Relaxed structures from a DFT study of N on S's site at the perfect screw dislocation in ZnS (F-43m)

They can include metastable forms and reference structures, such as a clean host or a free molecule. Learned potentials proposed many of the starting structures, and made any amorphous part.

The defect in the dipole's cell (NS287Zn288, charge -1), relaxed in r2SCAN:
576
Lattice="20.1315 -18.6379 1.9058 19.5898 18.6379 -1.9058 0 0 15.2456" pbc="T T T"
Zn 13.944 9.677 -0.711
Zn 27.184 9.747 -0.732
S 13.944 12.003 -0.69
Zn 24.978 6.641 -0.629
S 24.977 8.977 -0.591
S 22.777 5.851 -0.52
Zn 18.363 6.573 -0.525
S 18.364 8.904 -0.546
Zn 20.56 9.702 -0.513
Zn 16.137 12.778 -0.47
S 20.553 12.034 -0.409
Zn 22.745 12.832 -0.437
S 16.111 15.099 -0.249
S 22.704 15.163 -0.218
Zn 18.287 15.905 -0.166
S 1.891 -0.384 0.147
Zn 4.065 0.427 0.207
Zn 37.172 0.356 0.215
Zn 25.159 -2.658 0.276
S 34.991 -0.447 0.274
Zn 11.925 -2.745 0.401
S 8.475 -0.347 0.405
S 4.027 2.751 0.441
S 29.663 -3.416 0.529
Zn 32.709 3.432 0.647
Zn 6.216 3.539 0.616
S 6.221 5.867 0.664
Zn 29.656 -5.748 0.76
Zn 30.49 0.396 0.778
S 30.488 2.713 0.81
S 32.702 5.783 0.792
Zn 8.429 6.615 0.883
Zn 10.631 9.723 0.937
Zn 28.298 6.601 1.033
Zn 9.797 -5.763 1.13
S 10.656 2.683 1.066
S 12.85 5.785 1.117
S 28.288 8.947 1.142
Zn 10.639 0.355 1.158
S 15.054 8.887 1.21
S 7.592 -6.55 1.312
Zn 12.867 3.448 1.269
Zn 26.106 3.545 1.305
S 26.081 5.877 1.266
Zn 15.055 6.557 1.274
Zn 23.867 9.736 1.33
S 9.811 -3.428 1.361
Zn 31.803 -2.705 1.414
S 19.472 5.812 1.39
Zn 21.669 6.611 1.386
S 21.668 8.944 1.39
Zn 17.251 9.674 1.353
S 17.247 12.002 1.435
S 28.327 -0.339 1.546
S 17.287 2.68 1.451
S 23.902 2.758 1.49
Zn 19.481 3.481 1.507
S 23.861 12.071 1.451
Zn 19.436 12.802 1.507
Zn 5.297 -2.665 1.629
S 15.131 -0.46 1.573
Zn 17.317 0.35 1.666
Zn 23.915 0.435 1.732
S 19.401 15.129 1.721
Zn 21.581 15.937 1.716
S 21.736 -0.384 1.76
S 19.666 -3.513 2.063
Zn 15.26 -2.767 2.077
Zn 21.852 -2.703 2.085
S 5.175 -0.357 2.096
S 38.32 -0.415 2.081
Zn 0.775 0.393 2.073
S 26.287 -3.445 2.224
Zn 33.855 0.31 2.239
Zn 19.722 -15.161 2.313
S 17.518 -6.64 2.349
Zn 19.708 -5.84 2.289
S 13.087 -3.56 2.313
Zn 28.47 -2.617 2.31
Zn 7.343 0.45 2.313
S 17.529 -15.952 2.351
S 19.734 -12.827 2.427
Zn 21.927 -12.031 2.439
S 21.937 -9.697 2.424
Zn 17.519 -8.973 2.448
S 24.132 -6.57 2.357
S 31.694 -0.529 2.449
Zn 15.31 -12.093 2.536
Zn 24.134 -8.902 2.489
Zn 26.335 -5.778 2.467
S 33.82 2.651 2.521
S 7.333 2.768 2.534
S 15.324 -9.756 2.583
Zn 13.107 -5.878 2.555
S 28.558 -9.689 2.675
S 30.763 -6.586 2.708
Zn 31.606 6.572 2.726
Zn 29.403 3.476 2.793
S 9.538 5.816 2.819
Zn 10.901 -8.922 2.871
Zn 9.537 3.482 2.926
S 29.399 5.816 2.917
S 11.736 8.914 2.875
S 10.903 -6.582 2.99
Zn 11.743 6.582 2.996
Zn 32.973 -5.878 3.121
Zn 13.947 9.653 3.107
Zn 27.187 9.736 3.073
S 13.952 11.973 3.135
Zn 6.473 -5.785 3.249
S 11.809 -0.52 3.217
S 13.971 2.652 3.209
S 27.196 2.769 3.217
S 16.162 5.78 3.199
Zn 24.979 6.637 3.184
S 24.978 8.972 3.22
S 32.975 -3.571 3.299
Zn 16.17 3.446 3.334
S 22.778 5.85 3.291
Zn 18.36 6.575 3.287
S 18.359 8.907 3.265
Zn 20.555 9.704 3.301
Zn 16.138 12.771 3.346
Zn 8.595 -2.621 3.42
Zn 13.986 0.31 3.429
S 20.597 2.718 3.425
Zn 22.792 3.519 3.389
S 20.548 12.036 3.404
Zn 22.741 12.833 3.376
S 6.425 -3.446 3.489
Zn 27.217 0.449 3.456
Zn 35.138 -2.762 3.587
S 18.441 -0.419 3.603
S 25.036 -0.357 3.643
Zn 20.627 0.39 3.642
S 16.117 15.089 3.574
S 22.7 15.164 3.596
Zn 18.288 15.903 3.65
Zn 18.553 -2.739 3.947
S 16.373 -3.546 4.002
S 22.972 -3.476 4.019
S 1.891 -0.382 3.958
Zn 4.066 0.427 4.019
Zn 37.207 0.356 4.02
Zn 25.164 -2.666 4.088
S 35.043 -0.463 4.067
S 20.853 -15.918 4.206
S 20.821 -6.605 4.207
Zn 23.015 -5.804 4.242
Zn 11.924 -2.746 4.212
S 8.473 -0.349 4.218
Zn 16.423 -15.198 4.295
Zn 23.042 -15.12 4.255
S 23.044 -12.79 4.348
Zn 18.621 -12.069 4.342
Zn 20.825 -8.937 4.323
Zn 16.408 -5.872 4.251
S 29.674 -3.433 4.321
S 4.025 2.751 4.253
S 16.428 -12.86 4.425
S 18.631 -9.734 4.352
S 25.247 -9.67 4.412
S 27.452 -6.56 4.402
Zn 6.214 3.538 4.428
Zn 25.241 -12.001 4.462
Zn 14.215 -8.986 4.501
S 14.218 -6.655 4.45
Zn 32.72 3.434 4.474
S 6.22 5.865 4.476
Zn 27.453 -8.893 4.554
Zn 29.657 -5.755 4.567
Zn 30.525 0.368 4.603
S 32.707 5.779 4.609
S 12.008 -9.724 4.746
S 30.503 2.69 4.685
Zn 8.428 6.613 4.695
Zn 10.628 9.72 4.75
Zn 9.796 -5.766 4.941
S 10.655 2.681 4.878
S 12.848 5.783 4.931
Zn 28.299 6.601 4.856
Zn 10.638 0.354 4.971
S 15.053 8.88 5.032
S 28.289 8.943 4.953
S 7.593 -6.56 5.122
Zn 12.865 3.447 5.082
Zn 26.094 3.533 5.136
S 26.085 5.864 5.076
Zn 15.054 6.552 5.089
Zn 23.868 9.733 5.141
S 9.811 -3.431 5.173
Zn 31.854 -2.715 5.18
S 19.472 5.812 5.201
Zn 21.67 6.609 5.198
S 21.668 8.942 5.2
Zn 17.249 9.671 5.168
S 17.29 2.681 5.262
S 23.897 2.748 5.301
Zn 19.486 3.481 5.319
S 17.245 11.999 5.253
S 23.861 12.069 5.261
Zn 19.432 12.802 5.322
Zn 5.294 -2.665 5.442
S 15.131 -0.459 5.385
S 28.349 -0.348 5.363
Zn 17.318 0.351 5.477
Zn 23.93 0.422 5.529
S 19.397 15.127 5.54
Zn 21.577 15.936 5.531
S 21.745 -0.385 5.567
S 19.666 -3.513 5.874
Zn 15.259 -2.766 5.889
Zn 21.853 -2.705 5.895
S 5.172 -0.358 5.91
S 38.328 -0.417 5.899
Zn 0.779 0.393 5.889
S 26.299 -3.446 6.032
Zn 33.874 0.274 6.019
Zn 19.739 -15.158 6.132
Zn 19.707 -5.841 6.1
S 13.087 -3.56 6.125
Zn 28.494 -2.627 6.106
Zn 7.341 0.45 6.126
S 17.552 -15.955 6.179
S 19.739 -12.825 6.241
S 21.939 -9.696 6.236
S 17.517 -6.64 6.161
S 24.133 -6.569 6.168
S 31.773 -0.619 6.171
Zn 36.006 3.43 6.211
Zn 21.931 -12.029 6.252
Zn 17.519 -8.973 6.261
Zn 24.136 -8.901 6.301
Zn 26.337 -5.779 6.275
S 33.819 2.628 6.34
S 7.332 2.768 6.346
Zn 15.319 -12.094 6.351
S 15.324 -9.757 6.395
Zn 13.106 -5.878 6.368
S 28.556 -9.693 6.488
S 30.759 -6.59 6.522
S 9.537 5.817 6.631
Zn 31.608 6.566 6.551
Zn 10.904 -8.928 6.683
Zn 9.536 3.483 6.738
Zn 29.402 3.466 6.676
S 29.4 5.811 6.735
S 11.734 8.916 6.689
S 10.903 -6.587 6.801
Zn 11.742 6.584 6.809
Zn 32.974 -5.901 6.942
Zn 13.946 9.652 6.927
Zn 27.189 9.73 6.889
S 11.809 -0.521 7.029
S 13.971 2.652 7.021
S 27.195 2.762 7.04
S 16.162 5.778 7.013
Zn 24.983 6.629 6.997
S 24.98 8.965 7.029
S 13.947 11.971 6.965
Zn 6.474 -5.791 7.059
S 32.984 -3.605 7.111
Zn 16.17 3.444 7.145
S 22.781 5.845 7.101
Zn 18.36 6.573 7.098
S 18.361 8.904 7.077
Zn 20.556 9.703 7.111
Zn 8.594 -2.623 7.231
Zn 13.985 0.309 7.241
Zn 27.214 0.445 7.249
S 20.602 2.716 7.237
Zn 22.801 3.513 7.209
S 20.549 12.034 7.215
Zn 16.132 12.771 7.163
Zn 22.742 12.832 7.186
S 6.425 -3.451 7.299
Zn 35.13 -2.769 7.409
S 18.445 -0.42 7.412
Zn 20.632 0.388 7.449
S 16.105 15.088 7.401
S 22.701 15.162 7.407
S 25.035 -0.363 7.451
Zn 18.276 15.903 7.468
S 16.373 -3.547 7.813
S 22.973 -3.478 7.829
Zn 18.554 -2.739 7.758
S 1.887 -0.383 7.777
Zn 4.062 0.427 7.834
Zn 37.202 0.354 7.836
Zn 25.167 -2.674 7.893
S 35.044 -0.467 7.88
S 20.854 -15.918 8.028
S 20.82 -6.606 8.018
Zn 11.924 -2.747 8.024
S 8.473 -0.35 8.029
Zn 23.042 -15.12 8.071
Zn 20.823 -8.939 8.135
Zn 16.408 -5.873 8.063
Zn 23.014 -5.806 8.053
S 29.658 -3.423 8.135
S 4.027 2.751 8.066
S 16.426 -12.866 8.24
S 23.044 -12.789 8.161
Zn 18.619 -12.072 8.155
S 18.63 -9.736 8.164
S 25.247 -9.67 8.224
S 27.449 -6.559 8.213
Zn 6.216 3.54 8.24
Zn 25.24 -12.001 8.274
Zn 14.214 -8.988 8.316
S 14.218 -6.656 8.262
Zn 32.731 3.412 8.311
S 6.221 5.867 8.289
Zn 27.452 -8.892 8.366
Zn 29.653 -5.748 8.376
S 32.704 5.772 8.428
Zn 8.429 6.618 8.507
S 12.008 -9.728 8.559
S 30.483 2.784 8.612
Zn 10.627 9.734 8.561
S 10.655 2.682 8.689
S 12.849 5.784 8.743
Zn 28.306 6.582 8.688
Zn 9.796 -5.769 8.752
Zn 10.638 0.354 8.782
S 15.055 8.881 8.849
S 28.29 8.934 8.767
S 7.593 -6.564 8.932
Zn 31.838 -2.706 8.94
Zn 30.336 0.555 8.871
Zn 12.865 3.448 8.893
S 26.087 5.861 8.89
Zn 15.055 6.552 8.903
Zn 23.868 9.732 8.949
S 9.81 -3.433 8.983
Zn 26.127 3.531 8.983
S 19.473 5.81 9.011
Zn 21.671 6.607 9.007
S 21.67 8.941 9.01
Zn 17.252 9.67 8.981
S 17.289 2.679 9.073
S 23.915 2.749 9.118
Zn 19.485 3.479 9.127
S 17.248 11.997 9.066
S 23.863 12.068 9.07
Zn 19.435 12.8 9.133
S 15.132 -0.46 9.195
S 28.249 -0.349 9.231
Zn 5.294 -2.665 9.252
Zn 17.319 0.349 9.286
Zn 23.931 0.424 9.339
Zn 21.578 15.935 9.342
S 21.745 -0.386 9.376
S 19.398 15.126 9.351
S 19.667 -3.514 9.685
Zn 15.259 -2.767 9.7
Zn 21.855 -2.706 9.706
S 5.173 -0.357 9.721
S 38.311 -0.42 9.725
Zn 0.765 0.389 9.707
S 26.29 -3.448 9.847
Zn 33.873 0.313 9.816
Zn 19.722 -15.162 9.949
Zn 19.707 -5.842 9.912
S 13.087 -3.561 9.936
Zn 28.486 -2.632 9.934
Zn 7.341 0.451 9.937
S 17.534 -15.958 10.008
S 21.936 -9.698 10.048
S 17.517 -6.642 9.972
S 24.13 -6.571 9.98
S 31.796 -0.647 9.992
Zn 35.943 3.416 10.038
S 19.734 -12.828 10.055
Zn 21.927 -12.032 10.065
Zn 17.517 -8.976 10.073
Zn 24.133 -8.903 10.113
Zn 26.332 -5.779 10.086
Zn 15.31 -12.099 10.165
S 15.323 -9.76 10.207
Zn 13.106 -5.88 10.18
S 33.758 2.628 10.21
S 7.334 2.77 10.157
S 28.556 -9.686 10.3
S 30.754 -6.573 10.336
S 9.539 5.82 10.442
Zn 31.595 6.569 10.374
Zn 10.901 -8.929 10.496
Zn 9.537 3.485 10.549
S 11.736 8.923 10.497
S 10.902 -6.588 10.612
S 29.393 5.818 10.579
Zn 11.744 6.589 10.619
Zn 13.945 9.667 10.738
Zn 27.186 9.74 10.691
Zn 32.965 -5.864 10.759
S 11.81 -0.52 10.839
S 13.972 2.652 10.832
Zn 29.505 3.462 10.808
S 16.165 5.777 10.825
Zn 24.982 6.633 10.808
S 24.979 8.97 10.838
S 13.946 11.99 10.773
Zn 6.474 -5.788 10.866
S 32.943 -3.566 10.944
S 27.218 2.786 10.893
S 22.78 5.846 10.911
Zn 18.363 6.571 10.909
S 18.364 8.903 10.888
Zn 20.559 9.701 10.922
Zn 8.595 -2.621 11.041
S 20.598 2.715 11.046
Zn 16.171 3.444 10.956
Zn 22.795 3.514 11.013
S 20.553 12.033 11.025
Zn 16.136 12.775 10.972
Zn 22.745 12.832 10.996
S 6.426 -3.448 11.108
Zn 13.987 0.31 11.051
Zn 27.162 0.48 11.131
Zn 35.098 -2.763 11.226
S 18.443 -0.421 11.223
S 16.105 15.093 11.204
S 22.704 15.162 11.216
S 25.006 -0.363 11.278
Zn 20.63 0.387 11.258
Zn 18.279 15.902 11.276
S 16.373 -3.548 11.624
S 22.97 -3.48 11.642
Zn 18.553 -2.74 11.569
S 1.887 -0.384 11.588
Zn 4.062 0.427 11.644
Zn 25.162 -2.67 11.709
S 34.989 -0.46 11.722
Zn 37.163 0.343 11.66
S 20.855 -15.921 11.836
S 20.818 -6.609 11.831
Zn 11.925 -2.745 11.835
S 8.475 -0.348 11.839
Zn 23.041 -15.121 11.881
Zn 20.819 -8.942 11.947
Zn 16.407 -5.874 11.874
Zn 23.012 -5.808 11.866
S 4.028 2.752 11.877
S 23.045 -12.789 11.972
Zn 18.605 -12.08 11.968
S 18.625 -9.742 11.976
S 25.249 -9.666 12.036
S 27.45 -6.548 12.026
S 29.638 -3.397 11.963
S 16.414 -12.876 12.053
Zn 25.241 -11.998 12.086
Zn 14.213 -8.99 12.128
S 14.218 -6.657 12.074
Zn 6.216 3.541 12.051
S 6.223 5.869 12.099
Zn 27.454 -8.884 12.178
Zn 29.653 -5.733 12.193
Zn 32.333 3.348 12.183
S 32.672 5.737 12.24
Zn 8.431 6.621 12.317
S 12.007 -9.723 12.371
N 30.453 2.815 12.375
Zn 10.633 9.739 12.37
S 10.656 2.683 12.5
Zn 28.296 6.637 12.487
Zn 9.796 -5.765 12.562
Zn 10.639 0.355 12.592
S 12.85 5.785 12.552
S 28.284 8.973 12.58
S 7.592 -6.556 12.74
Zn 30.285 0.957 12.717
Zn 12.867 3.449 12.704
S 26.082 5.877 12.704
Zn 15.056 6.555 12.712
S 15.057 8.884 12.653
S 9.812 -3.429 12.794
Zn 31.763 -2.625 12.779
Zn 26.089 3.539 12.796
S 19.474 5.81 12.823
Zn 21.672 6.607 12.818
S 21.671 8.941 12.822
Zn 17.254 9.671 12.789
Zn 23.87 9.735 12.76
S 17.289 2.679 12.884
S 23.89 2.753 12.931
Zn 19.485 3.478 12.938
S 17.252 11.998 12.873
S 23.864 12.07 12.882
Zn 19.44 12.8 12.942
S 15.133 -0.459 13.007
S 28.291 -0.279 13.05
Zn 5.297 -2.665 13.062
Zn 17.32 0.349 13.098
S 21.73 -0.388 13.191
Zn 23.908 0.43 13.162
S 19.404 15.125 13.157
Zn 21.583 15.935 13.15
S 19.663 -3.517 13.497
Zn 15.26 -2.766 13.511
Zn 21.849 -2.707 13.518
S 5.175 -0.357 13.53
S 38.309 -0.42 13.531
Zn 0.764 0.39 13.514
Zn 19.703 -5.846 13.723
S 13.088 -3.558 13.747
S 26.298 -3.427 13.664
Zn 33.825 0.336 13.671
Zn 7.343 0.452 13.747
S 17.537 -15.963 13.803
Zn 19.723 -15.164 13.753
S 17.514 -6.649 13.783
S 24.136 -6.564 13.792
Zn 28.48 -2.573 13.758
Zn 35.965 3.438 13.805
S 19.734 -12.83 13.864
Zn 21.926 -12.031 13.874
S 21.938 -9.697 13.859
Zn 17.507 -8.985 13.883
Zn 24.135 -8.898 13.924
Zn 26.338 -5.765 13.901
S 31.632 -0.452 13.872
S 33.766 2.666 13.925
Zn 15.275 -12.128 13.972
S 15.314 -9.778 14.017
Zn 13.108 -5.876 13.99
S 7.335 2.77 13.968
Zn 29.556 3.495 14.008
S 28.561 -9.682 14.11
S 30.761 -6.565 14.142
Zn 31.598 6.587 14.151
Zn 10.904 -8.919 14.305
S 9.54 5.82 14.252
S 29.4 5.83 14.349
S 11.738 8.922 14.305
S 10.904 -6.578 14.424
Zn 9.538 3.486 14.36
Zn 11.746 6.589 14.428
Zn 32.96 -5.813 14.549
S 13.972 2.652 14.643
S 16.165 5.778 14.634
Zn 6.476 -5.787 14.679
S 32.927 -3.492 14.724
S 11.81 -0.519 14.651
S 27.255 2.816 14.659
Zn 16.171 3.444 14.767
Zn 22.785 3.519 14.83
S 6.427 -3.447 14.921
Zn 8.596 -2.62 14.853
Zn 13.987 0.31 14.863
Zn 27.151 0.513 14.922
S 20.592 2.716 14.861
Zn 35.109 -2.748 15.021
S 18.44 -0.421 15.037
S 25.004 -0.35 15.09
Zn 20.625 0.389 15.076
S 16.373 -3.547 15.436
Zn 18.553 -2.74 15.381
S 22.97 -3.476 15.453
S 20.853 -15.921 15.644
S 20.819 -6.606 15.641
Zn 23.041 -15.121 15.691
Zn 16.409 -5.873 15.684
Zn 23.013 -5.804 15.676
S 23.044 -12.79 15.782
Zn 18.611 -12.074 15.774
S 18.627 -9.737 15.785
S 25.249 -9.667 15.846
Zn 20.821 -8.939 15.757
S 27.452 -6.552 15.837
S 16.418 -12.863 15.858
Zn 25.241 -11.999 15.896
Zn 14.216 -8.986 15.933
S 14.22 -6.654 15.883
Zn 27.454 -8.888 15.988
S 12.009 -9.711 16.182
